Simulation summary

| formula | theory | remark | segregation energy referenced to the solute's lowest-energy site in bulk Al (negative values favor segregation) [eV] |
|---|---|---|---|
| grain boundary diffusion of Si along the Σ7 (321)[-111] symmetric tilt boundary in fcc Al | PBEsol | the same calculation in r2SCAN missed its lab check | -0.28 |